Computed values

Task: estimate the DFT-PBEsol result for RbTlSc$_2$S$_4$ (space group P-6m2).
Answer: m$_e$* 0.78 m_e

Q: What does DFT-r2SCAN give for Ruddlesden–Popper Ba$_3$Hf$_2$S$_7$ (space group I4/mmm) (+3.6% shear strain between [110] and [001])?
A: The m$_e$* is 0.28 m_e.

Task: estimate the r2SCAN+D3(BJ) result for Bi6S2Se2Te5 (space group C2/m).
Answer: m$_e$* 0.15 m_e

Task: estimate the rev-vdW-DF2 result for ScGa$_2$BN$_4$ (space group R3m) (on the lattice of ScAl2BN4) (remark: doubtful).
Answer: m$_e$* 0.29 m_e

Q: What does DFT-PBEsol give for Na$_2$InBiBr$_6$ (space group R3) (remark: doubtful)?
A: The m$_e$* is 0.79 m_e.

Q: What does DFT-PBEsol give for LiSb$_3$O$_4$Br$_2$ (space group Amm2)?
A: The m$_e$* is 0.55 m_e.

Task: estimate the rSCAN result for AgF$_2$H (space group R-3m) (-1% biaxial strain in the (0001) plane).
Answer: m$_e$* 0.56 m_e

Task: estimate the r2SCAN+D3(BJ) result for n-butane (C$_4$H$_{10}$) (-3.6% biaxial strain in the (001) plane) (remark: doubtful: two programs disagree under rVV10).
Answer: m$_e$* 1.96 m_e

Q: What does AM05 give for LiNbO3-type MgTiO$_3$ (+2% biaxial strain in the (0001) plane) (remark: doubtful)?
A: The m$_e$* is 1.92 m_e.

Q: What does DFT-PBEsol give for Y$_3$TaO$_7$ (space group Cmcm) (+4.5% shear strain between [001] and [100])?
A: The m$_e$* is 0.95 m_e.

Q: What does DFT-PBEsol give for KMg$_4$PAs$_2$ (space group P4/mmm) (remark: doubtful)?
A: The m$_e$* is 0.39 m_e.

Q: What does DFT (LDA) give for PbMgSn2SeS3 (space group Cm) (remark: doubtful)?
A: The m$_e$* is 0.29 m_e.

Task: estimate the GFN1-xTB (tight binding) result for zinc-blende SiGe (space group F-43m) (+2% uniaxial strain along [001]) (remark: doubtful: the gap is so narrow that the bands may be inverted).
Answer: m$_e$* 0.31 m_e

Q: What does DFT-r2SCAN give for CdI$_3$ (space group C2) (+2.4% biaxial strain in the (100) plane) (remark: doubtful)?
A: The m$_e$* is 1.30 m_e.

Q: What does DFT-r2SCAN give for GeS$_2$ (space group I-42d) (+1% biaxial strain in the (100) plane)?
A: The m$_e$* is 0.90 m_e.

Q: What does DFT-PBEsol give for HgZn$_5$S$_4$Te$_2$ (space group R3)?
A: The m$_e$* is 0.11 m_e.

Q: What does DFT-PBEsol give for In$_3$GaAl$_2$As$_6$ (space group C222)?
A: The m$_e$* is 0.03 m_e.

Q: What does DFT-PBEsol give for NaScO2 (space group R-3m)?
A: The m$_e$* is 0.46 m_e.

Q: What does DFT-PBEsol give for Pb$_2$MoWO$_8$ (space group I-4)?
A: The m$_e$* is 1.08 m_e.

Task: estimate the r2SCAN+D3(BJ) result for Si3CO8 (space group C2).
Answer: m$_e$* 0.59 m_e

Task: estimate the LAK result for C$_4$H$_6$O$_2$ (space group Fdd2).
Answer: m$_e$* 1.60 m_e

Task: estimate the DFT-PBEsol result for LiLu$_2$NbO$_6$ (space group P2$_1$/c).
Answer: m$_e$* 1.22 m_e

Task: estimate the r2SCAN+D3(BJ) result for HfSn$_4$Se$_{10}$ (space group P-3m1) (+0.75% biaxial strain in the (0001) plane).
Answer: m$_e$* 0.48 m_e

Task: estimate the r2SCAN+D3(BJ) result for Ga2Se3S2 (space group Cm).
Answer: m$_e$* 0.25 m_e